{"compound": "β-Si3N4(0001) with 6.0 NH2 and 6.0 NH per nm²", "system": "I atom (in H7HfIN3Si; bonded to Si) of the adsorbed product of the step Hf-N-H* + SiH2I2 → Hf-N-SiH2I* + HI (earlier: HfCl4 binds at N-H and loses Cl as HCl, then NH3 replaces the grafted group's Cl with NH2, releasing HCl (three times)), coverage 0.67 per nm²", "method": "r2SCAN+rVV10", "remark": "the product may have lower forms", "I-Si bond distance [Å]": 2.55, "z coordinate relative to the highest non-hydrogen atom of the slab without adsorbate [Å]": 2.9}
{"compound": "Cl–Si(100)(2×1) with one Si–Cl bond per dimer atom", "system": "I atom (bonded to Si of the surface) of reacted SiH2I2 (split into ClH2ISi (with Cl from the slab, with no bond to the surface) and I (on Si)), 0.85 nm⁻² coverage", "method": "r2SCAN+rVV10", "remark": "other products may be lower", "I–Si bond length to the surface [Å]": 2.45, "z coordinate relative to the highest non-hydrogen atom of the slab without adsorbate [Å]": 0.4}